First-principles data

| compound | symmetry | theory | remark | result |
|---|---|---|---|---|
| intermetallic ZrAuGa | P6₃/mmc | PBEsol | - | density of states within about 0.4 eV of the Fermi level 0.641 states/eV per atom; shear modulus (Hill average) 62.80 GPa; Young's modulus (Hill average) 164.0 GPa; elastic constant C11 272.6 GPa; elastic constant C12 105.8 GPa; elastic constant C13 100.2 GPa |
| intermetallic Cr₄In | I4/m | AM05 | not the ground state; doubtful | density of states within about 0.4 eV of the Fermi level 0.852 states/eV per atom |